Simulation summary

Q: What does DFT-r2SCAN give for ordered Ba0.75Sr0.25Mg2 (P3m1)?
A: The real permittivity ε′ at 633 nm is -10 and the imaginary part of the dielectric function at 633 nm is 8.4.

Q: What does DFT-r2SCAN give for Ga4Pt7La3 (C2/m)?
A: The real permittivity ε′ at 633 nm is 1.1 and the imaginary part of the dielectric function at 633 nm is 19.